Compound; Case; Theory; Remark; Bond length O-Si [Å]; Bond length O-W (to the adsorbate) [Å]
a-SiO2 (4.1 OH/nm²); "surface O atom (bonded to Si, and to W of the adsorbate; 0.5 Å below the adsorbate-free surface's top heavy atom) beside reacted WF6 (split into F5W (on O) and F (on Si)), coverage 0.69 per nm²"; r2SCAN+rVV10; "one small patch, and a learned potential made the glass; the surface is metastable, as it has a lower form; other products may be lower"; 1.65; 1.85